half-Heusler LiMgBi by PBEsol -> VRH Poisson's ratio 0.227, polycrystalline longitudinal sound velocity 3.521 km/s, transverse acoustic velocity v<sub>T</sub> in polycrystalline form 2.091 km/s, θ<sub>D</sub> from the mean sound velocity 234.0 K